We ran r2SCAN on C5Ti3V2 [C2/m, No. 12] and found that its bulk modulus is 286 GPa. When Al6Au3Hf2Ni2PtZr4 [Cm, No. 8] is calculated with SevenNet-l3i5 (machine-learned potential), the bulk modulus is 130 GPa. When Co2CuTi3 [P-3m1, No. 164] is calculated with PBEsol, the bulk modulus is 174 GPa. When AlPt5 [C2/m, No. 12] is calculated with PBEsol, the bulk modulus is 258 GPa. When CdMg2S2Se [Cm, No. 8] is calculated with PET-OMAD-S (machine-learned potential), the bulk modulus is 53 GPa. We ran PBEsol on CGe7Si4Sn4 [Cm, No. 8] and found that its bulk modulus is 69 GPa. We ran MACE-MPA-0 (machine-learned potential) on Au5InPdSb [Amm2, No. 38] and found that its bulk modulus is 105 GPa. When HgZn2CdS4 [Pm] is calculated with PBEsol, the bulk modulus is 67 GPa. When Rb2TeSeS4 [P1] is calculated with MACE-MPA-0 (machine-learned potential), the bulk modulus is 8 GPa. We ran r2SCAN on Al4Ca2PdPt5 [Cmmm, No. 65] and found that its bulk modulus is 141 GPa. We ran PET-MAD-S 1.6 (machine-learned potential) on AlGa4NP4 [Cm, No. 8] and found that its bulk modulus is 91 GPa. We ran MACE-MPA-0 (machine-learned potential) on CdCo2F6 [P-31m] and found that its bulk modulus is 75 GPa.